DFT results

At the transition-state theory on optB88-vdW//r2SCAN+rVV10 level, the reaction [C4H9S]* + Hf(OiPr)4 → OiPr* + [C4H9S]Hf(OiPr)3 (Hf(OiPr)4 = tetraisopropoxohafnium) at a full inhibitor layer of butanethiol (bound by BuSH → C4H9S* + ½ H2; 6.1 per nm²), less one molecule per cell, on clean (111) surface of copper (10 Pa gas pressure, 1.48 nm² cell) (remark: not checked against measurements; a higher saddle may lie on the way; a surface atom is drawn up, over an unknown barrier; an inhibitor lifts off the surface, over an unknown barrier; from a constrained structure, not a true saddle; the true top may be higher; with estimated vibrations) shows a log10[k(250 °C)/s⁻¹] for the adsorbed precursor state reacting of -11.0.
At the transition-state theory on optB88-vdW//r2SCAN+rVV10 level, the reaction Ru(PhEt)(Et-chd) → C16H21Ru* + H* (by C-H scission; Ru(PhEt)(Et-chd) = (1-ethyl-1,4-cyclohexadiene)(ethylbenzene)ruthenium) on O-terminated TiN(111) with 1 ML O on the sites of the next N layer and H on 1/3 of the O atoms (10 Pa gas pressure, 0.93 nm² cell) (remark: r2SCAN+rVV10 missed its lab check on sticking probabilities; crowded by its periodic images; with estimated vibrations) shows a log10[k(250 °C)/s⁻¹] for the adsorbed precursor state reacting of -19.6.
At the transition-state theory on optB88-vdW//r2SCAN+rVV10 level, the reaction [C6H5N]H* + Ru(EtCp)2 → [C6H5N]Ru(EtCp)* + EtCpH (Ru(EtCp)2 = bis(ethylcyclopentadienyl)ruthenium) at a full inhibitor layer of aniline (bound by aniline → C6H6N* + ½ H2; 2.7 per nm²) on bare W(110) (1.48 nm² cell, gas at 10 Pa) (remark: not checked against measurements; an upper limit; with estimated vibrations) shows a log10[k(250 °C)/s⁻¹] for the adsorbed precursor state reacting of -15.8.
At the transition-state theory on optB88-vdW//r2SCAN+rVV10 level, the reaction MoF6 → MoF4* + F* + F* at a full inhibitor layer of butylphosphonic acid (bound by BuPO3H2 → PC4H10O3* + ½ H2; 5.9 per nm²), less one molecule per cell, on bare Mo(110) (1.54 nm² cell, gas at 10 Pa) (remark: not checked against measurements; each molecule is taken to wait as the bound ion; from a constrained structure, not a true saddle; its electronic state is in doubt; other bonds change too; the adsorbed precursor is ionized, so this holds only at about one per cell; the reference layer relaxed to a lower form; the top may be a constrained point on the way into the layer; with estimated vibrations) shows a log10[k(400 °C)/s⁻¹] for the adsorbed precursor state reacting of -12.0.
According to transition-state theory on HSE06-D3(BJ)//r2SCAN+rVV10, the reaction HfCl4 → HfCl3* + Cl* at a full inhibitor layer of pinacolborane (bound by HBpin + H* → BC6H12O2* + H2; 3.3 per nm²), less one molecule per cell, on a-HfO2 slab with 6.7 surface OH per nm² (10 Pa gas pressure, 1.19 nm² cell) (remark: not checked against measurements; from a constrained structure, not a true saddle; one patch of a glass that a learned potential made; the top may be a constrained point on the way into the layer; with estimated vibrations) has a log10[k(250 °C)/s⁻¹] for the adsorbed precursor state reacting of 12.2.
According to transition-state theory on rev-vdW-DF2//r2SCAN+rVV10, the reaction Ru(PhEt)(Et-chd) → RuC16H22(H)* (in which its Ru-C bond parts, with what it took from the surface in brackets; Ru(PhEt)(Et-chd) = (1-ethyl-1,4-cyclohexadiene)(ethylbenzene)ruthenium) on α-cristobalite SiO2(101) (Si-H coverage 4.9 nm⁻²) (10 Pa gas pressure, 1.63 nm² cell) (remark: this method missed its lab check on sticking probabilities; a lower path may exist; with estimated vibrations) has a log10[k(250 °C)/s⁻¹] for the adsorbed precursor state reacting of -2.0.
According to transition-state theory on HSE06-D3(BJ)//r2SCAN+rVV10, the reaction Ru(tmm)(CO)3 → Ru(tmm)(CO)2* + CO (Ru(tmm)(CO)3 = tricarbonyl(trimethylenemethane)ruthenium) at a full inhibitor layer of bis(dimethylamino)dimethylsilane (bound by SiMe2(NMe2)2 + H* → SiC4H12N* + C2H7N; 2.0 per nm²) on amorphous MoO3 with an OH density of 4.1 nm⁻², as a model of native Mo oxide (10 Pa gas pressure, 1.46 nm² cell) (remark: not checked against measurements; a structure isn't fully relaxed; from a constrained structure, not a true saddle; one patch of a glass that a learned potential made; with estimated vibrations) has a log10[k(250 °C)/s⁻¹] for the adsorbed precursor state reacting of -6.6.
According to transition-state theory on rev-vdW-DF2//r2SCAN+rVV10, the reaction [C4H9S]* + CCTBA → [C4H9S]Co2(CO)5(C6H10)* + CO (CCTBA = dicobalt hexacarbonyl tert-butylacetylene) at a full inhibitor layer of butanethiol (bound by BuSH → C4H9S* + ½ H2; 5.7 per nm²) on clean (0001) surface of ruthenium (10 Pa gas pressure, 1.57 nm² cell) (remark: not checked against measurements; from a constrained structure, not a true saddle; with estimated vibrations) has a log10[k(250 °C)/s⁻¹] for the adsorbed precursor state reacting of -62.9.